DFT results

TiBiS2 (space group P-6m2), +5.4% shear strain between [11-20] and [0001] / WC / net magnetic moment μ: 0.05 μB/atom
MgVI3Br (space group C2/m) / rVV10 / net magnetic moment μ: 0.50 μB/atom
MnCo5Sb (space group P4/mmm) / GGA-PBEsol (remark: doubtful: the cells may be in different spin or electronic states, so their differences needn't come from the stated change) / net magnetic moment μ: 0.02 μB/atom
Mg2LiNi (space group P4/mmm), keeping the Mg2PdNi lattice / HISS / net magnetic moment μ: 0.03 μB/atom
Cu8Co (space group I4/mmm), on the lattice of Cu8Al / GGA-PBEsol / net magnetic moment μ: 0.13 μB/atom
hexagonal Gd2O2S / GGA-PBEsol / net magnetic moment μ: 2.80 μB/atom
Co3Ga2Ge (space group Cmmm) / rev-vdW-DF2 / net magnetic moment μ: 0.24 μB/atom
VAg2 (space group Cmcm) / PBEsol+SOC (remark: not the ground state) / net magnetic moment μ: 0.58 μB/atom
La2CrCoO6 (space group R-3) / HSE03 / net magnetic moment μ: 0.70 μB/atom
MoAgNi2 (space group I-4m2), keeping the MoRuNi2 lattice / GGA-PBEsol / net magnetic moment μ: 0.00 μB/atom
Ti2MoNi (space group Fm-3m), keeping the Ti2MoAl lattice / r²SCAN / net magnetic moment μ: 0.05 μB/atom
La2CrMoO8 (space group C2), +3% axial strain along [001] at fixed cross-section / HSE06 / net magnetic moment μ: 0.17 μB/atom
NiPtGe (space group F-43m), keeping the PdPtGe lattice / WC / net magnetic moment μ: 0.00 μB/atom
Co4Pt (space group Immm) / GAM / net magnetic moment μ: 1.57 μB/atom
GdGa3O6 (space group R3), +1.2% axial strain in the [0001] direction / MGGAC / net magnetic moment μ: 0.70 μB/atom
MoPt2Ni (space group P4/mmm) / r2SCAN+rVV10 / net magnetic moment μ: 0.50 μB/atom